{"compound": "(10-10)-oriented 180° domain wall in CdSe with the wurtzite structure", "system": "the zigzag inversion boundary IDB*", "method": "LDA on r²SCAN+rVV10 geometries", "remark": "not checked against measurements", "wall energy [mJ/m²]": 110.7, "barrier for the whole wall to move one step [mJ/m²]": 200.3}
{"compound": "Ag(111) with 3.5 Cl per nm² on its terrace", "system": "etch step *AgCl + *Cl → AgCl2(g) (the Ag is an adatom, and takes Cl from the terrace), 1.15 nm² cell", "method": "r²SCAN+rVV10", "remark": "not checked against measurements", "activation barrier [eV]": 0.02}
{"compound": "amorphous Ga2O3 (a-Ga2O3)", "system": "O atom (bonded to 3 Ga; 2.85 Å from the defect) at an O vacancy (charge 0; the missing O was bonded to 3 Ga; nearest metals Ga at 1.5 Å, Ga at 1.7 Å, Ga at 2.2 Å, Ga at 3.3 Å and Ga at 3.5 Å)", "method": "r²SCAN", "remark": "such values missed their lab check; a learned potential made the glass", "quadrupole coupling C_Q of ¹⁷O [MHz]": 4.29, "field-gradient asymmetry η": 0.69}
{"compound": "a-InGaZnO4 with interstitial O", "system": "at a site where it rests at charge 0 as a peroxide ion, with O bonded to Ga at 1.91 Å, In at 2.63 Å, and O bonded to In at 2.17 Å, In at 2.24 Å", "method": "DD-PBE0", "remark": "a learned potential made the glass; not checked against measurements, and a related check on crystals missed; a single hole may be bound too weakly; one site in one model; includes a lasting rearrangement of the glass; a lower form of another sort isn't counted", "effective correlation energy U [eV]": -1.18}
{"compound": "amorphous In-Ga-Zn oxide (In:Ga:Zn = 3:2:1)", "system": "O atom (bonded to 3 In and 1 Zn at 2.02 to 2.30 Å), defect-free, quenched sample 1", "method": "r²SCAN", "remark": "such values missed their lab check; a learned potential made the glass; the sign means little, as η is near 1", "quadrupole coupling C_Q of ¹⁷O [MHz]": 2.08, "field-gradient asymmetry η": 0.95}
{"compound": "A15 Nb3Si", "system": "r2SCAN structure", "method": "PBEsol + Boltzmann transport with a constant relaxation time", "remark": "the same calculation in r2SCAN missed its lab check on Hall coefficients for a constant mean free path; the lattice has imaginary phonons at 295 K in one or more functionals", "ordinary weak-field Hall coefficient at 295 K (negative if electron-like) [×10⁻¹⁰ m³/C]": 1.16}
{"compound": "Al5W", "space_group": "P6322", "system": "0.2 at.% excess Al", "method": "RPBE + transition-state theory with r²SCAN vibrations", "remark": "the same calculation in r2SCAN missed its lab check on diffusion in compounds; a lower path may exist", "Arrhenius activation energy at 300 °C of the net-transport (not tracer) diffusivity of Al (along c) [eV]": 2.20, "log10 of the net-transport (not tracer) diffusivity of Al in cm²/s at 100 °C (along c)": -30.3, "log10 of the net-transport (not tracer) diffusivity of Al in cm²/s at 300 °C (along c)": -19.9, "log10 of the net-transport (not tracer) diffusivity of Al in cm²/s at 400 °C (along c)": -17.1}
{"compound": "gas-phase ligand exchange Ti(N(CH3)2)4 + AlCl3 → Ti(N(CH3)2)3Cl + Al(N(CH3)2)Cl2", "method": "ωB97X-D3(BJ)", "reaction entropy at 298 K and 1 bar [J/(mol K)]": 1.1, "zero-point contribution to the reaction enthalpy [kJ/mol]": 5.4}
{"compound": "clean Si(001) 2×1", "system": "reaction PH3(g) → PH2* + H* (dissociative adsorption; PH2 goes to the Si atom and H to the Sb atom) at the two atoms of one dimer (bare Si and bare Sb), 2.36 nm² cell", "method": "RPBE//r²SCAN+rVV10", "remark": "not checked against measurements", "reaction energy (from the separated reactants to the product) [eV]": -0.08}
{"compound": "gaseous AuMe(PF3)", "system": "name: methyl(trifluorophosphine)gold", "method": "binary-encounter-Bethe (BEB) theory on Hartree-Fock orbitals with an ωB97M-V threshold", "remark": "not checked against measurements; Hartree-Fock's electronic state may differ from DFT's", "electron-impact ionization rate coefficient (Maxwellian electrons, kT = 2 eV) [m³/s]": 2.6e-16, "electron-impact ionization rate coefficient (Maxwellian electrons, kT = 3 eV) [m³/s]": 2.1e-15, "electron-impact ionization rate coefficient (Maxwellian electrons, kT = 5 eV) [m³/s]": 1.4e-14, "electron-impact ionization rate coefficient (Maxwellian electrons, kT = 10 eV) [m³/s]": 7.8e-14}
{"compound": "TlMo6S8", "space_group": "R-3", "system": "r2SCAN structure", "method": "r²SCAN+SOC + Boltzmann transport with a constant mean free path", "remark": "the same calculation in r2SCAN missed its lab check", "ordinary weak-field Hall coefficient at 295 K (negative if electron-like) (field along a) [×10⁻¹⁰ m³/C]": -8.49, "ordinary weak-field Hall coefficient at 295 K (negative if electron-like) (field along c) [×10⁻¹⁰ m³/C]": -6.41, "ordinary weak-field Hall coefficient at 295 K (negative if electron-like) (averaged over directions) [×10⁻¹⁰ m³/C]": -7.80}
{"compound": "Si28B6P4O75 model of BPSG with three B and two P for every 14 Si", "system": "reaction B-O + HCl → B-Cl + H-O of one molecule with one B-O bond, at one 1.37 Å bond picked for a low transition state, with the attacked B bonded to 3 O, and the leaving O to 1 B and 1 Si at an angle of 127° to the bond, with the molecule beside it, before it reacts", "method": "r²SCAN+rVV10", "remark": "the glass is a bond-switching model", "Bader charge of the attacked B [e]": 2.43, "Bader charge of the leaving O [e]": -1.62, "Bader charge of the molecule's Cl [e]": -0.37, "Bader charge of the transferred H [e]": 0.36}
{"compound": "single gas-phase pair of neutral Ni and Zr atoms", "system": "lowest electronic state found, relative to the separate atoms", "method": "scalar-relativistic MP2", "remark": "not checked against measurements", "interaction energy (0.3 Å apart) [eV]": 7334.0, "interaction energy (0.35 Å apart) [eV]": 4892.6, "interaction energy (0.4 Å apart) [eV]": 3411.6, "interaction energy (0.45 Å apart) [eV]": 2434.9, "interaction energy (0.5 Å apart) [eV]": 1775.6, "interaction energy (0.6 Å apart) [eV]": 997.7}
{"compound": "(0001) slab of AlN in the wurtzite structure between the MoO2 faces of shorted SrMoO3(001) electrodes", "system": "8 cation planes thick, cubic perovskite SrMoO3 strained to fit the film, single domain, at the interface that the polarization points away from", "method": "r²SCAN+rVV10", "remark": "not checked against measurements; an electrode reconstructed; an interface reacted", "areal density of contacts from the film's Al to the electrode's Mo [per nm²]": 12.0, "shortest length of contacts from the film's Al to the electrode's Mo [Å]": 2.62, "mean length of contacts from the film's Al to the electrode's Mo [Å]": 3.09, "areal density of contacts from the film's N to the electrode's Sr [per nm²]": 2.7, "shortest length of contacts from the film's N to the electrode's Sr [Å]": 2.81, "mean length of contacts from the film's N to the electrode's Sr [Å]": 2.82}
{"compound": "reaction CHNH* → CH* + NH* on Al-terminated γ-TiAl(110)", "method": "rev-vdW-DF2", "remark": "this method missed its lab check", "activation barrier from the adsorbed reactant [eV]": 0.38}
{"compound": "gas-phase reaction BCl3(CO) → BCl3 + CO", "method": "r²SCAN-D4//PBE0-D3(BJ)", "remark": "this method missed its lab check", "bond dissociation enthalpy at 298 K [kJ/mol]": 2.8}
{"compound": "otherwise H-passivated (110) surface of Si", "system": "band of the bend of SiH bonded to Si (mixed with the bend of SiH bonded to three Si; one mode per cell) at the reacting site after the step SiH2Cl* → SiH* + HCl(g) (at two bonded surface atoms (Si-SiH2Cl and Si-H)), 1.3 nm² cell", "method": "r²SCAN+rVV10", "remark": "the product may have lower forms", "share of the named motion in the band [%]": 44}
{"compound": "Ti3Rh2In3", "space_group": "P-62m", "system": "r2SCAN structure", "method": "LAK", "product ρλ of resistivity and mean free path (constant mean free path, along a) [×10⁻¹⁶ Ω m²]": 48.6, "product ρλ of resistivity and mean free path (constant mean free path, along c) [×10⁻¹⁶ Ω m²]": 18.4, "product ρλ of resistivity and mean free path (constant mean free path, from the conductivity's mean over directions) [×10⁻¹⁶ Ω m²]": 31.4}
{"compound": "Co", "space_group": "Fm-3m", "system": "freestanding 0.69 nm thick membrane with (100) surface orientation, made, 4 atomic layers, 300 K, current along [011]", "method": "PBEsol", "remark": "not checked against measurements; a lower magnetic state may have been missed", "ballistic conductance per width [G₀/nm]": 14.1, "ballistic conductance per cross-sectional area [×10¹⁵ S/m²]": 1.58, "ratio to the bulk's ballistic conductance per area": 0.949, "ratio to the bulk's conductivity (at the same constant relaxation time)": 0.945, "share of the ballistic conductance in the majority spin channel [%]": 36}
{"compound": "wurtzite ZnO", "space_group": "P63mc", "system": "F on O's site next to S on O's site, charge +1, atom: F with 4 Zn at 2.16 to 2.17 Å, part of the defect", "method": "HSE06 ΔSCF on r²SCAN geometries", "remark": "such values missed their lab check, which had only other elements", "core-level F 1s binding-energy shift (relative to F on O's site at charge +1) [eV]": -0.04}
{"compound": "0.7 nm⁻² HCl adsorbed on β-Si3N4(0001) with 6.0 nm⁻² NH2 and 6.0 nm⁻² NH", "system": "1.50 nm² cell", "method": "r²SCAN+rVV10", "number of broken back bonds in the cell": 0.0}
{"compound": "gaseous CrCl4⁺", "system": "doublet, cation of: chromium tetrachloride", "method": "ωB97X-D3(BJ)", "zero-point energy [eV]": 0.182, "lowest harmonic wavenumber [cm-1]": 115, "highest harmonic wavenumber [cm-1]": 598}
{"compound": "Ru(0001)-(2×2) with 0.25 ML of O in hcp sites", "system": "surface Ru atom (bonded to O and 9 Ru, and to S of the adsorbate; 1.1 Å below the adsorbate-free surface's top heavy atom; one of 3 alike) beside reacted COS (split into CO (on Ru) and S (on Ru)), coverage 0.99 per nm²", "method": "r²SCAN+rVV10", "remark": "other products may be lower", "bond length Ru-O [Å]": 2.04, "shortest bond length Ru-Ru [Å]": 2.59, "longest bond length Ru-Ru [Å]": 2.84, "bond length Ru-S (to the adsorbate) [Å]": 2.31}
{"compound": "SiO2 on strained Si0.75Ge0.25(110) lattice-matched in plane to Si", "system": "Si atom (bonded to 3 O at 1.61 to 1.64 Å and 1 Si at 2.38 Å; 1.1 Å from the defect's centre; 4.1 Å into the amorphous SiO2 from the interface) at an O vacancy (charge 0; 4.7 Å into the amorphous SiO2 from the interface) in a stack", "method": "PBEsol ΔSCF on HSE06 geometries", "remark": "atoms' shifts narrowly missed their lab check; one small model of the interface; the frozen core made Si's shifts 12% too large in test molecules", "core-level Si 2p binding-energy shift (relative to the same atom without the defect) [eV]": -0.61, "initial-state part of the Si 2p shift (relative to the same atom without the defect) [eV]": -0.22, "final-state (screening) part of the Si 2p shift (relative to the same atom without the defect) [eV]": -0.39}
{"compound": "an isolated pair of neutral Cd atoms", "system": "lowest electronic state found, spin-unrestricted", "method": "scalar-relativistic r²SCAN", "net number of unpaired spins (2.6 Å apart)": 0.00, "net number of unpaired spins (2.8 Å apart)": 0.00, "net number of unpaired spins (3 Å apart)": 0.00}
{"compound": "GaP", "system": "gold incorporated on the gallium sublattice, net spin 1 μB at charge -1 and 0 μB at charge -2", "method": "HISS", "remark": "such values missed their lab check", "vertical emission energy if radiative (electron capture at charge -1) [eV]": 1.20, "vertical photoionization energy (electron release from charge -2) [eV]": 1.53, "vertical emission energy if radiative (hole capture at charge -2) [eV]": 1.02, "vertical photoionization energy (hole release from charge -1) [eV]": 1.34}
{"compound": "gaseous AlMe2(OSiMe3)", "system": "name: dimethyl(trimethylsiloxo)aluminium", "method": "B2GP-PLYP-D3(BJ)//ωB97X-D3(BJ)", "remark": "not checked against measurements", "vertical ionization energy [eV]": 9.63, "adiabatic ionization energy [eV]": 8.89}
{"compound": "an isolated pair of neutral Fe and Ta atoms", "system": "lowest electronic state found, relative to the separate atoms", "method": "scalar-relativistic r²SCAN", "remark": "not checked against measurements; lacks spin-orbit coupling, which matters here", "interaction energy (1.6 Å apart) [eV]": -0.152, "interaction energy (1.8 Å apart) [eV]": -2.427}
{"compound": "amorphous SiO2 with a methylated surface, used as a model of SiOCH, having 2.8 Si-CH3 and 1.4 OH per square nanometer", "system": "reaction HCOOH → CH2O2(CH3)* (in which the surface's Si-C bond parts, with what it took from the surface in brackets), 1.45 nm² cell, gas at 10 Pa", "method": "transition-state theory on ωB97M-V//r²SCAN+rVV10", "remark": "r2SCAN+rVV10 missed its lab check on sticking probabilities; one patch of a glass that a learned potential made; the slab may have a lower form; with estimated vibrations", "log10 of the net rate per site in s⁻¹, ignoring competing reactions (150 °C)": -30.8, "log10 of the net rate per site in s⁻¹, ignoring competing reactions (250 °C)": -25.1, "log10 of the net rate per site in s⁻¹, ignoring competing reactions (350 °C)": -21.2, "log10 of the net rate per site in s⁻¹, ignoring competing reactions (450 °C)": -18.4}
{"compound": "the reaction CH3NH* → CH3* + NH* on Al/Sc-terminated Al3Sc(111)", "method": "harmonic transition-state theory on RPBE//rev-vdW-DF2", "log10 of the forward rate constant in s⁻¹ (200 °C)": -0.5, "log10 of the forward rate constant in s⁻¹ (300 °C)": 2.0, "log10 of the forward rate constant in s⁻¹ (400 °C)": 3.7, "log10 of the backward rate constant in s⁻¹ (300 °C, per site at unit coverages)": -5.2}
{"compound": "hydroxylated monoclinic HfO2(001) surface (7.6 bridging OH/nm²)", "system": "surface Hf atom (bonded to 6 O, and to N of the adsorbate; 1.0 Å below the adsorbate-free surface's top heavy atom) beside the adsorbed product of the step O-H* + Sn(NMe2)4 → O-Sn(NMe2)3* + HNMe2, coverage 0.95 per nm²", "method": "r²SCAN ΔSCF on r²SCAN+rVV10 geometries", "remark": "its lab check passed, but had no case like this; the product may have lower forms; less sure for a transition metal in a compound", "core-level Hf 4f7/2 binding-energy shift (relative to the substrate's own line) [eV]": -0.06, "initial-state part of the Hf 4f7/2 shift (relative to the substrate's own line) [eV]": -0.13, "final-state (screening) part of the Hf 4f7/2 shift (relative to the substrate's own line) [eV]": 0.07}
{"compound": "the gas-phase ligand exchange SiHCl3 + BCl3 → SiCl4 + BHCl2", "method": "PW6B95-D3(BJ)//ωB97X-D3(BJ)", "remark": "not checked against measurements", "reaction enthalpy at 298 K [kJ/mol]": -13.2}